Calculated properties

C12H13NO6 in P-1, triclinic / r²SCAN+rVV10 / conduction-band density-of-states effective mass: 7.6 mₑ / effective density of states in the conduction band at 300 K: 5.3e+20 cm^-3 / energy offset of the second conduction band from the first: 0.00 eV / effective hole mass: 10 mₑ / effective hole mass for density of states calculations: 6.9 mₑ / effective valence band density of states (300 K): 4.5e+20 cm^-3
CsBrCl in I4/mmm, tetragonal / r²SCAN+rVV10 / conduction-band density-of-states effective mass: 3.2 mₑ / effective density of states in the conduction band at 300 K: 1.4e+20 cm^-3 / energy offset of the second conduction band from the first: 2.31 eV / effective hole mass: 1.4 mₑ / effective hole mass for density of states calculations: 5.4 mₑ / effective valence band density of states (300 K): 3.1e+20 cm^-3
RuSr3LiO6 in R-3c, rhombohedral / r²SCAN shifted to the HSE06 gap / refractive index in the long-wavelength limit: 2.12 / high-frequency relative permittivity: 4.47 / RI at 589 nm: 2.24 / Δn(λ → ∞): 0.044 / birefringence value (Δn) at λ = 589 nm: 0.071 / constringence: 8.9
AcY2Rb3Te6 in C2/m, monoclinic / r²SCAN+rVV10 / Te 5s electron count per atom (filled states): 1.7 / band center ε_5s − E_VBM of occupied Te states: -9.78 eV / Te 5p electron count per atom (filled states): 4.8 / band center ε_5p − E_VBM of occupied Te states: -1.42 eV
GeSi2As4 in I-42m / r²SCAN / V/N: 22.3 A^3/atom
Pt4Ce2Si2P in Cm, monoclinic / r²SCAN / Ce 5d electron count per atom (filled states): 2.2 / DOS-weighted average of E − EF over occupied Ce 5d states: -3.24 eV / Ce 4f electron count per atom (filled states): 1.2 / DOS-weighted average of E − EF over occupied Ce 4f states: -0.49 eV / Pt 5d electron count per atom (filled states): 8.9 / DOS-weighted average of E − EF over occupied Pt 5d states: -3.96 eV
BaPt2SnSb in P4/nmm / r²SCAN / Ba 5p electron count per atom (filled states): 6.0 / DOS-weighted average of E − EF over occupied Ba 5p states: -13.37 eV / Pt 5d electron count per atom (filled states): 9.2 / DOS-weighted average of E − EF over occupied Pt 5d states: -3.31 eV / Sn 5s electron count per atom (filled states): 1.5 / DOS-weighted average of E − EF over occupied Sn 5s states: -7.55 eV
V3CAs in Cmcm, orthorhombic / r²SCAN / mean Bader basin volume V_Bader of V: 9.9 Å^3 / mean Bader basin volume V_Bader of C: 10.9 Å^3 / mean Bader basin volume V_Bader of As: 19.4 Å^3
NiGd3Si2 in Pnma, orthorhombic / r²SCAN / mean Bader basin volume V_Bader of Gd: 19.9 Å^3 / mean Bader basin volume V_Bader of Ni: 18.0 Å^3 / mean Bader basin volume V_Bader of Si: 28.4 Å^3
Zn17ZrHf in R3m, rhombohedral / r²SCAN / shear modulus G: 69.2 GPa / E: 172 GPa / Poisson ratio: 0.24 / mass density: 8.25 g/cm³ / K: 112 GPa / A^U: 0.02
MoRbCsSe4 in P21/m, monoclinic / r²SCAN+rVV10 / band center ε_4p − E_VBM of occupied Se states: -1.76 eV
Zr2CuAl in P4/mmm / r²SCAN / Cu NQCC (absolute value): 2.26 MHz / highest Cu NQR frequency: 1.13 MHz / EFG tensor eigenvalue Vzz for Al: -2.34 ×10²¹ V/m² / EFG asymmetry parameter η at the Al site: 0.00 / Al NQCC (absolute value): 8.29 MHz / highest Al NQR frequency: 2.49 MHz